Calculated properties

crystal	symmetry	functional	result	measured
Na3VB6O13	P212121	r²SCAN+D4	formation energy -2.6 eV/atom	-
roquesite (copper indium sulfide)	-	r²SCAN0	lattice constant a 5.516 Å; lattice constant c 11.145 Å	a = 5.52, c = 11.06 Å (chalcopyrite)